* reaction MoH2Cp2* + H* → MoHCp2* + H2* on Mo(110) precovered with 11.4 H per nm², supercell area of 1.75 nm²: harmonic transition-state theory on r2SCAN+rVV10//rev-vdW-DF2 (remark: the same calculation in rev-vdW-DF2 missed its lab check on clean surfaces' barriers; an adsorbate's ring lies on the surface, and has nearly left its metal; an adsorbed state may be short-lived; the barrier may be far too high, as the path may not begin at the reactant's lowest pose; may be too fast, as any rise to the separated fragments isn't counted) log10 of the forward rate constant in site⁻¹ s⁻¹ at 200 °C and unit coverages -24.3, log10 of the forward rate constant in site⁻¹ s⁻¹ at 300 °C and unit coverages -17.6, log10 of the forward rate constant in site⁻¹ s⁻¹ at 400 °C and unit coverages -12.9
* Ag_3/TiO2(110) (rutile, clean surface), most favorable adsorption geometry found, cluster unreacted with the surface: rev-vdW-DF2 (remark: the same calculation in r2SCAN+rVV10 missed its lab check; depends on the slab's thickness) energy released per atom when isolated adatoms aggregate into the cluster (positive if exothermic) 0.91 eV, adatom detachment energy (one atom, final state an isolated adatom) 1.26 eV, energy per atom relative to the bulk metal 1.04 eV, mean adsorption energy per atom relative to free atoms (positive = exothermic) 1.73 eV
* amorphous 2:1:2 indium-gallium-zinc oxide, O atom (of those within 4 Å) whose 1s level changes most at an O vacancy (charge +2): HSE06 ΔSCF on r2SCAN geometries (remark: not checked against measurements; a learned potential made the glass; without the cell's charged background, about 0.2 eV higher per unit of positive charge; some sites include a lasting rearrangement of the glass) O 1s BE shift vs. the defect-free film's O mean (average of 31 sites) 0.39 eV, XPS binding-energy shift of O 1s from the oxygen average in the defect-free film (lowest value among 31 sites) -0.76 eV, shift in O 1s core-electron binding energy (ΔCEBE) from the O average of the film without defects, maximum of 31 sites 1.15 eV, O 1s core-level binding energy shift relative to the O average in the defect-free film, averaged over the 3 sites bonded to 2 In and 1 Ga 0.46 eV, ΔE_B(O 1s) relative to the O average in the defect-free film (mean of the 5 sites coordinated to 2 In, 1 Ga and 1 Zn) 0.57 eV, O 1s core-level binding energy shift relative to the O average in the defect-free film, averaged over the 3 sites bonded to 2 In and 2 Zn -0.06 eV
* a-Ta3N5, one Ar atom: transition-state theory on rev-vdW-DF2 on r2SCAN+rVV10 geometries (remark: not checked against measurements; a learned potential made the glass; uncertain by an order of magnitude or more; a real film may be far more permeable; in some cells a lower path may be missing, or what the saddle joins is unconfirmed, or the barrier is only a lower bound for its path) decadic logarithm of the gas permeability coefficient in mol/(m s Pa), low-concentration limit, 25 °C, median of 5 model cells -108.4, decadic logarithm of the gas permeability coefficient in mol/(m s Pa), low-concentration limit, 200 °C, median of 5 model cells -73.7, decadic logarithm of the gas permeability coefficient in mol/(m s Pa), low-concentration limit, 400 °C, median of 5 model cells -56.1
* clean nickel (111) surface, ordered monolayer of the phosphonic acid C6H7O3P (R-PO(OH)2 → RPO3* + H2, R = phenyl): optB88-vdW on rev-vdW-DF2 geometries (remark: not checked against measurements; a small difference, which magnifies errors) ΔE per added molecule (3.21 → 3.85 molecules/nm², ΔE < 0 favorable) -2.1 eV, ΔE per added molecule (3.85 → 4.81 molecules/nm², ΔE < 0 favorable) -1.3 eV
* clean (111)A surface of GaAs with 2×2 reconstruction, reaction PH2C(CH3)3(g) → PHC(CH3)3* + H* (dissociative adsorption; PHC(CH3)3 goes to the Ga atom and H to the As atom) at two bonded surface atoms (bare Ga and bare As), 1.66 nm² supercell: RPBE//r2SCAN+rVV10 (remark: not checked against measurements) adsorption energy prior to reaction, negative for binding -0.08 eV, E_rxn (product vs. separated reactants) 0.45 eV
* gas-phase ligand exchange MoHCp(CO)3 + SiH3N(CH3)2 → Mo(N(CH3)2)Cp(CO)3 + SiH4: ωB97M-V//ωB97X-D3(BJ) (remark: not checked against measurements; part of the path wasn't followed, so the barrier may be higher) H(TS) − H(separated reactants) at 298 K on the singlet (S = 0) surface 242.4 kJ/mol
* indium phosphide, nearest-neighbor C_P–Cd_In pair, charge -1, spin 1/2, about C3v symmetry, nucleus: In with 4 P at 2.55 to 2.56 Å, 4.68 Å from the atom with the most spin, mean of 3 alike: HSE spin density integrated over the atom's Voronoi cell -0.001 electrons, s-orbital spin population in the atom's PAW sphere -0.001 electrons, p-projected spin magnetization within the atom's PAW sphere -0.002 electrons, d contribution to the site's PAW-sphere spin magnetisation 0.001 electrons
* 2×1-reconstructed clean Ge(001) surface at −3.0% biaxial in-plane strain, neutral In atom on Ge's site, 1.20 nm² supercell: rev-vdW-DF2//r2SCAN+rVV10 (remark: r2SCAN+rVV10 missed its lab check) surface-layer segregation energy, referenced to the ninth layer, negative if favourable -0.99 eV, ΔE_seg (L9 → L2), <0 favourable -0.43 eV, segregation energy from the ninth to the third atomic layer (between the dimer rows), negative if favourable -0.36 eV, ΔE(9→4) between dimer rows, negative when favorable -0.16 eV, segregation energy to the 4th atomic layer from the 9th, under a dimer row (negative = energetically favored) -0.06 eV, energy of the atom in the sixth layer relative to the ninth layer -0.06 eV
* CrF3 (bulk) in R-3c, etch reaction CrF3(s) + Hhfac(g) → CrF2(hfac)(g) + HF(g): HSE06-D3(BJ)//r2SCAN+rVV10 (remark: only r2SCAN+rVV10 has a lab check's verdict) overall reaction energy per atom removed 2.85 eV
* amorphous 1:4:1 indium-gallium-zinc oxide, O atom (bonded to 2 Ga and 1 Zn; 3.63 Å from the defect) at interstitial H (charge +1; as a hydroxyl; nearest metals Ga at 2.5 Å, Ga at 2.6 Å, Ga at 2.6 Å, Ga at 3.1 Å and Ga at 3.2 Å): r²SCAN (remark: such values missed their lab check; a learned potential made the glass) C_Q (e²qQ/h) of ¹⁷O 5.54 MHz, quadrupolar asymmetry parameter η_Q 0.51
* an O vacancy with added NH near the interface of orthorhombic HfO2(100) on amorphous SiO2, 0.7 Å into the orthorhombic HfO2 from interface 1: HSE (remark: one site in one model; a lower state of another sort isn't counted; the passivant doesn't stay bonded at the defect; includes a wider rearrangement of the stack; its depth differs with its charge; not checked against measurements) binding energy (positive if bound) relative to a free NH radical (Fermi level at the VBM of orthorhombic HfO2) 9.62 eV
* amorphous 1:3:2 indium-gallium-zinc oxide, O atom (bonded to 1 In, 1 Ga and 1 Zn; 2.62 Å from the defect) at an O vacancy (charge +2; the missing O was bonded to 1 In, 1 Ga and 2 Zn; nearest metals Ga at 1.9 Å, Zn at 2.3 Å, Zn at 2.3 Å, In at 2.8 Å and Zn at 3.4 Å): LAK on r2SCAN geometries (remark: such values missed their lab check; a learned potential made the glass) C_Q (e²qQ/h) of ¹⁷O 4.95 MHz
* prereaction complex for gas-phase formation of Ru(CH2CHCH2)2(SiH3)2 from Ru(CH2CHCH2)2 and Si2H6 by oxidative addition (OA), multiplicity: singlet: ωB97M-V//ωB97X-D3(BJ) (remark: not checked against measurements) enthalpy relative to the separated reactants at 298 K -136.2 kJ/mol
* amorphous In-Ga oxide (In:Ga = 1:5), O atom (neighbours Ga at 1.84 Å (which has 4 O), Ga at 1.98 Å (3 O), In at 2.22 Å (6 O); 3.14 Å from the defect) at an O vacancy (charge 0; the missing O was bonded to 1 In and 2 Ga; nearest metals In at 1.8 Å, Ga at 1.8 Å, Ga at 3.0 Å, Ga at 3.1 Å and Ga at 3.5 Å): r²SCAN (remark: such values missed their lab check; a learned potential made the glass) C_Q (e²qQ/h) of ¹⁷O -4.95 MHz, quadrupolar asymmetry parameter η_Q 0.83
* β-ZrF4(100) bearing one additional ZrF4 unit, reaction Zr(dmae)3* + F* → ZrF(dmae)3(g) (dmae = 2-dimethylaminoethoxide) at the added Zr atom (originally bonded to 6 F), 1.54 nm² supercell: rev-vdW-DF2//r2SCAN+rVV10 (remark: not checked against measurements) energy required for desorption of the etch product 3.04 eV
* OH-terminated α-cristobalite SiO2(101) bearing 4.9 single Si–OH groups per square nanometer, O atom (in C5H15N2O3Sn; bonded to O and Sn) of the adsorbed product of the step O-SnMe(NMe2)2* + O3 → O-Sn(NMe2)2(OOOMe)* (earlier: SnMe(NMe2)3 binds at O-H and loses NMe2 as HNMe2), coverage 0.61 × 10¹⁴ cm⁻²: r2SCAN on r2SCAN+rVV10 geometries (remark: the product may have lower forms) ground-state QTAIM charge of O -0.59 e
* SiH4 adsorbed on Co/Si-terminated CoSi(100) precovered with 0.6 iPr-dad per nm², 1.56 nm² cell, iPr-dad: 1,4-diisopropyl-1,4-diazabutadiene: rev-vdW-DF2 (remark: an adsorbed state may be short-lived) Bader charge on the adsorbate (net) -0.09 e, ΔΦ_ads 0.19 eV, harmonic ν_max of the adsorbate 2086 cm^-1
* rhombohedral lanthanum aluminate, In_La, growth conditions chosen to minimise the dopant's formation energy, chemical potentials of -0.02 eV (In) and -5.18 eV (La) referenced to the elements: r2SCAN with HSE06 band edges (remark: not checked against measurements) formation energy E_f of the defect with charge 0 for a Fermi level at the top of the valence band 1.56 eV, formation energy E_f of the defect with charge -1 for a Fermi level at the top of the valence band 5.18 eV, formation energy E_f of the defect with charge -2 for a Fermi level at the top of the valence band 8.71 eV, ΔH_f (E_F = E_VBM + E_g/2) 1.56 eV
* amorphous In-Ga-Zn oxide (In:Ga:Zn = 1:3:6), O atom (bonded to 1 In, 1 Ga and 1 Zn; 3.34 Å from the defect) at an O vacancy holding one H (charge -1; as H on metal; the missing O was bonded to 1 Ga and 3 Zn; nearest metals Ga at 1.8 Å, Zn at 2.0 Å, Zn at 2.0 Å, Zn at 2.6 Å and In at 3.3 Å): r²SCAN (remark: not checked against measurements; a learned potential made the glass; it may ionize in a larger cell; metals trap two of the electrons, and in HSE06 such forms are almost never as stable as charge +1; without the cell's charged background, about 0.2 eV higher per unit of positive charge; with the core hole its sign may differ) initial-state O 1s core-level shift (CLS) from the mean O binding energy in the defect-free film -0.21 eV, initial-state O 1s core-level shift (CLS) from the same atom's binding energy in the pristine structure -0.16 eV
* amorphous Ga-Zn mixed oxide with a molar Ga-to-Zn ratio of 1:2, O vacancy (charge +1; the missing O was bonded to 2 Ga and 1 Zn; nearest metals Zn at 1.4 Å, Ga at 2.1 Å, Ga at 2.5 Å, Ga at 2.7 Å and Ga at 3.3 Å): r²SCAN (remark: not checked against measurements; a learned potential made the glass; this form is never the stable one in HSE06) rms EPR linewidth ΔB_rms (whole pattern, In, Ga and H hyperfine structure) 72.9 mT, root-mean-square width of the entire electron spin resonance spectrum arising from indium, gallium and hydrogen hyperfine interactions (neglecting the nucleus that broadens it most) 1.9 mT, participation ratio (PR) of the spin density as a fraction of a roughly 160-atom cell 0.044
* the aqueous cleavage of the Si-N bond of Si(OH)3-N(CH3)SiH3 (a cluster model of SiCN) by water, 3 further explicit waters, in pure water, associative path: ωB97M-V/C-PCM//B3LYP-D4 (remark: this method missed its lab check; in ωB97M-V/SMD it lies below a neighboring minimum, so is no barrier from that side) Gibbs free energy of the first transition state (Si-O bond formation) relative to the separated reactants at 25 °C 81.3 kJ/mol
* monoclinic zirconia in P21/c, no. 14, nearest-neighbor F_O–Sr_Zr pair, charge 0, spin 1/2, on the O site with 3 Zr at a mean 2.09 Å, about C1 symmetry, nucleus: O with 2 Zr at 2.05 to 2.12 Å, 1 O at 2.09 Å and 1 Sr at 2.38 Å, with the most spin: r2SCAN on HSE06 geometries (remark: this charge is never the stable one; in a test radical the isotropic part was over 25% off the all-electron value) ¹⁷O isotropic hyperfine coupling constant -83.2 MHz, electron–nuclear dipolar coupling constant T for ¹⁷O (A∥ = A_iso + 2T) -86.0 MHz
* gaseous Se(NEt2)(OH), name: (diethylamido)(hydroxo)selenium: ωB97M-V without VV10//ωB97X-D3(BJ) (remark: not checked against measurements) α_iso (static, electronic) 13.7 Å^3